compound & space group & case & theory & remark & ω_max(Γ) [cm^-1] \\
\hline
Cu2NiSn & P4/mmm & - & r²SCAN & without LO-TO splitting & 222 \\
In3GaAlSb5 & Imm2 & - & PET-MAD-S 1.6 (machine-learned potential) & without LO-TO splitting & 307 \\
LuMn6Se8 & Fm-3m & - & PET-OMat-S (machine-learned potential) & not the ground state; without LO-TO splitting & 225 \\
LaIn3 & Pm-3m & - & GGA-PBEsol & without LO-TO splitting & 145 \\
BaCaCo2Si2 & P4mm & - & MACE-MPA-0 (machine-learned potential) & doubtful: it relaxed to a cell whose proportions differ from the given one's by over 8%; without LO-TO splitting & 295 \\
EuPt & P63/mmc & - & HSE & without LO-TO splitting & 145 \\
Sc3ZrAu2 & P4/mmm & - & GGA-PBEsol & without LO-TO splitting & 237 \\
Fe3As & Pm-3m & - & HSE & without LO-TO splitting & 283 \\
Sn5Ge10Pb & P3m1 & - & MACE-MPA-0 (machine-learned potential) & without LO-TO splitting & 239 \\
Ca5Bi2OSe & P4/mmm & - & MACE-MPA-0 (machine-learned potential) & without LO-TO splitting & 303 \\
C18H16N2O4 & P-1 & at 3 GPa & r²SCAN+D3(BJ) & without LO-TO splitting & 3244 \\
FeMoSe4Cl & P4/nmm & - & rVV10 & without LO-TO splitting & 302 \\